| formula | space group | case | theory | average DOS within approximately ±0.4 eV of the Fermi level [states/eV per atom] |
|---|---|---|---|---|
| ScRuP | P-62m | S dopant on a P site (S_P) (next to 6 Ru and 3 Sc), dopant: S, 16.7% | WC | 0.437 |